Simulation summary

Q: What does r²SCAN with HSE06 band edges give for interstitial Ta in ZnInGaO4 (R3m, rhombohedral) (under the most favourable growth conditions for the dopant, Δμ_Ta = -3.48 eV relative to the elemental phase) (remark: a lower state may be missing; an unsure finite-size correction; not checked against measurements)?
A: The formation energy (charge +3, Fermi level at VBM) is -2.32 eV.

Task: estimate the PBEsol on HSE06 geometries result for interstitial O next to interstitial H in beta-Si3N4 (charge 0, spin 1/2, about C1 symmetry, nucleus: Si with 4 N at 1.72 to 1.74 Å, 3.04 Å from the atom with the most spin) (remark: this charge is never the stable one).
Answer: net spin within the atom's Voronoi cell 0.001 electrons

Task: estimate the ωB97M-V//ωB97X-D3(BJ) result for the gas-phase dissociation iPr-fmd⁻ → (CH3)2CHNCHN + iPr⁻ (parent molecule: the neutral radical of the N,N'-diisopropylformamidinato ligand) (remark: not checked against measurements).
Answer: dissociation energy at 0 K 5.51 eV

Q: What does PBEsol give for ZrO2:(Ta,N) in the polar Pca2₁ phase, 3.12% cation-site Ta and 1.56% anion-site N (zero stress, one Zr31TaO63N SQS supercell, coherent switching path through the t-phase) (remark: the same calculation in r2SCAN+rVV10 missed its lab check; real films switch at far lower fields)?
A: The intrinsic Ec from the steepest slope of the path (forward) is 10.8 MV/cm and the homogeneous-switching coercive field from the path's steepest slope, backward is 11.3 MV/cm.

Task: estimate the RPBE ΔSCF on r²SCAN+rVV10 geometries result for a C atom (bonded to 3 H and C; one of 3 alike) of intact adsorbed dicobalt hexacarbonyl tert-butylacetylene on Ir(111)-(2×2) with 0.25 ML of O in fcc sites (coverage 0.98 × 10¹⁴ cm⁻²) (remark: its lab check passed, but had no case like this; at best metastable, as a reacted form is lower).
Answer: C 1s BE (vs. EF, one-point calibration to experiment) 283.98 eV

Q: What does ωB97M(2)//PBE0-D3(BJ) give for the gas-phase reaction Zr(NEt2)4 + H2O → Zr(NEt2)3(OH) + HNEt2 (remark: not checked against measurements; the reactants first form a complex; the barrier from the reactants' complex may be much higher)?
A: The single-step enthalpy of the transition state relative to separated reactants at 298 K is -20.2 kJ mol⁻¹.

Task: estimate the r²SCAN+rVV10 on rescaled PBEsol geometries result for the (3 3 -1) free surface of RuAl (Pm-3m, cubic) (vicinal of (110), no reconstruction, lowest-energy step termination at mid-range μ in PBEsol, lowest CN = 7 (Al), Al step excess of +0.5 atoms per period over bulk and terrace contributions) (remark: not checked against measurements).
Answer: E_surf (chemical potentials midway between the pure elements' limits) 2.7 J m-2

Task: estimate the rev-vdW-DF2 result for atomic Ni adsorbed on Al/Ni-terminated NiAl(110) precovered with 6.4 O per nm² (cell cross-section 0.94 nm^2) (remark: the search may have missed a lower arrangement of the layer).
Answer: d_min(Ni–Al), adsorbate Ni to surface Al 2.32 Å and d_min(Ni_ads-Ni_surf) 2.37 Å

Task: estimate the RPBE result for the Si vacancy on Si-terminated fluorite CoSi2(111) (most stable termination, unreconstructed) (remark: not checked against measurements; this ideal face wouldn't be stable in equilibrium).
Answer: effective formation energy E_f,eff at T = 300 °C, referenced to the stoichiometric bulk 1.12 eV

Task: estimate the a collision-limit estimate on ωB97M-V//PBE0-D3(BJ) with Lindemann falloff result for the gas-phase reaction Cu(P(CH3)3)Cp → CuCp + P(CH3)3 (remark: not checked against measurements; unsure, as CCSD(T) disagrees).
Answer: log10 of an upper bound on the rate constant in s⁻¹ at 300 °C, in 100 Pa of N2 0.0

Task: estimate the PBEsol result for Be on Sc's site in L12 Al3Sc (Pm-3m) (remark: not checked against measurements).
Answer: hydrostatic strain-induced shift in formation energy at ΔV/V = -1.5% -37 meV, hydrostatic strain-induced shift in formation energy at ΔV/V = +1.5% 32 meV, strain-induced change in formation energy for the most favourable defect orientation, (001) biaxial strain of -2% -122 meV, strain-induced change in formation energy for the most favourable defect orientation, (001) biaxial strain of +2% 32 meV, ΔE_form (-1% strain, uniaxial stress ∥ [100], most stable orientation) -22 meV and ΔE_form (+1% strain, uniaxial stress ∥ [100], most stable orientation) 3 meV

Q: What does harmonic transition-state theory on rev-vdW-DF2 give for the reaction Ru(cymene)(tmm)* → Ru(cyclo[C(CH(CH3)2)CHCHC(CH2)CHCH])(tmm)* + H* on Ru(0001) (cymene: p-cymene, tmm: trimethylenemethane) (remark: this method missed its lab check on barriers)?
A: The log10(kf/s⁻¹) at 200 °C is 10.6, the log10(kf/s⁻¹) at 300 °C is 11.1, the log10(kf/s⁻¹) at 400 °C is 11.4, the common logarithm of the rate constant of the back reaction in s⁻¹ per site, at 300 °C and unit coverages is -18.9 and the log10 of the reaction probability per incident gas molecule at 300 °C is 0.0.